DFT results

* LiAl2SbO6 (R3): DFT (r2SCAN) formation energy from the elements -2.55 eV/atom